Calculated properties

Formula; Symmetry; Case; Functional; Result
CrMn3Te6; P-31c; -; r2SCAN with spin-orbit coupling in second variation; r2SCAN m_orb at the site with the largest local moment 0.033 μ_B
Ca2MoNiO6; R3; -; r2SCAN+U; "ρ 4.44 g/cm^3; decomposition energy (negative if stable) 103 meV/atom"
lead nickelate; R-3; -; r2SCAN+U; "shear modulus 64 GPa; modulus of elasticity 168 GPa"
Hf2Ni9Zr (0001) surface; P-3m1; ISPIN = 1; DFT (PBEsol); surface formation energy 2.13 J/m^2